Simulation summary

compound  case  theory  remark  bond length O-H [Å]  bond length O-Cu (to the surface) [Å]  height above the adsorbate-free surface's top heavy atom [Å]
pristine Cu(111)  O atom (in OH; bonded to H, and to 3 Cu of the surface) of the adsorbed product of the step H2O → OH* + H* (H2O dissociates at a bond to H), 1.14 nm⁻² coverage  r2SCAN+rVV10  the product may have lower forms  0.96  2.00  1.3